Simulation summary

| formula | space group | case | lab value | theory | result |
|---|---|---|---|---|---|
| orthorhombic Nb2WTiO8 | Cmmm, #65 | (010) surface plane, 10.3 Å thick layer | - | PBEsol+DMFT | largest lasting moment of a d shell in the paramagnet 0.153 μB; largest instantaneous moment of a d shell 1.482 μB; mass enhancement of the quasiparticles 1.095 |
| chalcopyrite CuAlS2 | - | Au substitutional on Al, 1/8 substitution | - | PBEsol | substitution energy 3.4 eV |
| monoclinic WMoSSe3 | P2_1/m, #11 | isolated sheet, 1 monolayer | - | r²SCAN+D3(BJ) | calculated band gap 1.7 eV |
| Au2CuAlTe4 | I-42m | Ag substituting for Cu, 1 in 4 | - | r²SCAN | substitution energy 0.2 eV |
| rhombohedral ZnGeN2 | R3m, #160 | - | - | optB88-vdW | calculated gap between filled and empty levels 0.000 eV |
| rhombohedral HfPt2S6 | R-3, #148 | isolated sheet, 1 monolayer | - | HSE06+D3 | cleavage energy 0.3 J/m2 |
| A-type Y2O3 | P-3m1 | P substituting for O (6-fold site), 1 in 18 | - | BLYP | net spin moment of the cell 1 μB |
| cubic KCuF3 | Pm-3m, #221 | neutral H interstitial, 40-atom host supercell | - | r²SCAN+D4 | density of states within about 0.4 eV of the Fermi level 0.349 states/eV per atom |
| α-Mg2C3 | - | - | formation enthalpy = 79.5 kJ/mol (298 K) | HSE06 | energy of formation 0.1 eV/atom |
| hexagonal Ni3InSn2 | P6/mmm, #191 | Mg substitutional on In, 1/6 substitution | - | HSE06 | substitution energy 0.0 eV |
| CaYNi2As2 | P63/mmc | neutral Y-on-Ca antisite, 36-atom cell | - | PBEsol+DMFT | largest lasting moment of a d shell in the paramagnet 0.058 μB; largest instantaneous moment of a d shell 0.958 μB |
| tetragonal TiTa8 | I4/mmm, #139 | (100) surface plane, 19.6 Å thick layer | - | r²SCAN | work function 3.8 eV |
| orthorhombic Na2PtS2 | Cmc2_1, #36 | Te substitutional on S (7-fold site), 1/12 substitution | - | r²SCAN | calculated widest gap near the Fermi level 1.350 eV; calculated gap between filled and empty levels 1.350 eV |
| orthorhombic ZrTi2WN2 | Amm2, #38 | - | - | MS0 | density of states within about 0.2 eV of the Fermi level 0.527 states/eV per atom |
| ZrNb2Mo2 | Cmcm | (001) surface, 7.0 Å film | - | PBEsol | density of states within about 0.2 eV of the Fermi level 1.235 states/eV per atom |
| monoclinic LiMgCl2Br | P2_1/m, #11 | (100) surface plane, 12.5 Å thick layer | - | HISS+SOC | calculated smallest direct gap 6.430 eV |